r2SCAN gives AuGa9 in R32 a net magnetization of 0.0 μB per atom. r2SCAN+rVV10 predicts that NH4InBr2 in P-42m has a net magnetization of 0.0 μB per atom. PBE predicts that K4HCl2 in R-3m has a net magnetization of 0.0 μB per atom. r2SCAN predicts that InPb2Bi in P4/mmm has a net magnetization of 0.0 μB per atom. r2SCAN gives Rb(AsF3)(BF4) in P2_13 a net magnetization of 0.0 μB per atom. r2SCAN+rVV10 predicts that Na2CuAs in Cmcm has a net magnetization of 0.0 μB per atom. r2SCAN predicts that barium aluminosilicate in R-3 has a net magnetization of 0.0 μB per atom. r2SCAN+rVV10 gives Ba2PdTe in R-3m a net magnetization of 0.0 μB per atom.